{"compound": "α-cristobalite SiO2(101) slab terminated with OCH3 at 4.9 groups/nm²", "system": "reaction OMe* + aniline → NHPh* + MeOH, 1.63 nm² supercell, gas pressure 10 Pa", "method": "transition-state theory on rev-vdW-DF2//r2SCAN+rVV10", "remark": "this method missed its lab check on sticking probabilities", "Arrhenius activation energy of the reaction from the adsorbed state at 250 °C [eV]": 1.86, "log10(k/s⁻¹) from the adsorbed state at 250 °C": -7.4, "log10 of the rate constant of the reverse reaction in s⁻¹ at 250 °C": -1.9, "log10 of the reaction probability at 250 °C": -19.9}
{"compound": "β-Si3N4(0001) with 6.0 OH and 6.0 NH per nm²", "system": "reaction O-H* + Ru(tmm)(CO)3 → O-Ru(CO)3(tmm·H)* (Ru(tmm)(CO)3 = tricarbonyl(trimethylenemethane)ruthenium) at a full inhibitor layer of (dimethylamino)trimethylsilane (bound by SiMe3(NMe2) + H* → SiC3H9* + C2H7N; 2.0 per nm²), less one molecule per cell,, 1.50 nm² cell, gas at 10 Pa", "method": "transition-state theory on optB88-vdW//r2SCAN+rVV10", "remark": "not checked against measurements; the slab has a lower form; with estimated vibrations", "Arrhenius activation energy of the reaction from the adsorbed state at 250 °C [eV]": 1.25, "log10(k/s⁻¹) from the adsorbed state at 250 °C": 0.4, "log10 of the rate constant of the reverse reaction in s⁻¹ at 250 °C": 1.4, "log10 of the forward rate per site in s⁻¹ at 250 °C, ignoring the reverse reaction": -5.9}
{"compound": "Ru(0001) (clean surface)", "system": "reaction [C4H7O]* + MoCl5 → Cl* + [C4H7O]MoCl4* at a full inhibitor layer of butanal (bound by butanal → C4H7O* + ½ H2; 3.8 per nm²), 1.57 nm² supercell, gas pressure 10 Pa", "method": "transition-state theory on optB88-vdW//r2SCAN+rVV10", "remark": "not checked against measurements; from a constrained structure, not a true saddle; the adsorbed precursor is ionized, so this holds only at about one per cell; the rate leaves out the wait in a deeper state, so may be far too fast; the top may be a constrained point on the way into the layer; with estimated vibrations", "Arrhenius activation energy of the reaction from the adsorbed state at 400 °C [eV]": 0.24, "log10(k/s⁻¹) from the adsorbed state at 400 °C": 10.4}
{"compound": "W(110) (clean surface)", "system": "reaction MoCl5 → MoCl4* + Cl* at a full inhibitor layer of (dimethylamino)trimethylsilane (bound by SiMe3(NMe2) → SiC5H14N* + ½ H2; 2.0 per nm²), 1.48 nm² supercell, gas pressure 10 Pa", "method": "transition-state theory on rev-vdW-DF2//r2SCAN+rVV10", "remark": "not checked against measurements; from a constrained structure, not a true saddle; its electronic state is in doubt; the inhibitors move aside, over an unknown barrier; with estimated vibrations", "Arrhenius activation energy of the reaction from the adsorbed state at 400 °C [eV]": 0.24, "log10(k/s⁻¹) from the adsorbed state at 400 °C": 11.4, "log10 of the forward rate per site in s⁻¹ at 400 °C, ignoring the reverse reaction": 4.1}
{"compound": "amorphous Al2O3 with 7.2 OH per nm²", "system": "reaction O-H* + MoOCl4 → O-MoOCl3* + HCl at a full inhibitor layer of bis(dimethylamino)dimethylsilane (bound by SiMe2(NMe2)2 + H* → SiC4H12N* + C2H7N; 1.8 per nm²), less one molecule per cell,, 1.11 nm² cell, gas at 10 Pa", "method": "transition-state theory on optB88-vdW//r2SCAN+rVV10", "remark": "not checked against measurements; one patch of a glass that a learned potential made; the slab has a lower form; with estimated vibrations", "Arrhenius activation energy of the reaction from the adsorbed state at 400 °C [eV]": 0.06, "log10(k/s⁻¹) from the adsorbed state at 400 °C": 12.8, "log10 of the reaction probability at 400 °C": 0.0}
{"compound": "TiN(111) ending in a complete oxygen layer at the would-be nitrogen sites, with every third O atom bonded to H", "system": "reaction O-H* + Hf(NO3)4 → O-Hf(NO3)3* + HNO3, 0.93 nm² supercell, gas pressure 10 Pa", "method": "transition-state theory on rev-vdW-DF2//r2SCAN+rVV10", "remark": "this method missed its lab check on sticking probabilities; a lower path may exist; includes a rearrangement of the surface", "Arrhenius activation energy of the reaction from the adsorbed state at 250 °C [eV]": 1.24, "log10(k/s⁻¹) from the adsorbed state at 250 °C": 1.8}
{"compound": "amorphous HfO2 with 6.7 OH per 100 Å² of surface", "system": "reaction Hf(NMe2)4 → HfC8H24N4(H)* (in which the surface's O-H bond parts, with what it took from the surface in brackets; Hf(NMe2)4 = tetrakis(dimethylamido)hafnium) at a full inhibitor layer of methoxytrimethylsilane (bound by SiMe3(OMe) + H* → SiC3H9* + CH4O; 2.5 per nm²), 1.19 nm² supercell, gas pressure 10 Pa", "method": "transition-state theory on HSE06-D3(BJ)//r2SCAN+rVV10", "remark": "not checked against measurements; an unconfirmed saddle; one patch of a glass that a learned potential made; with estimated vibrations", "Arrhenius activation energy of the reaction from the adsorbed state at 250 °C [eV]": 0.35, "log10(k/s⁻¹) from the adsorbed state at 250 °C": 7.8, "log10 of the forward rate per site in s⁻¹ at 250 °C, ignoring the reverse reaction": -1.6}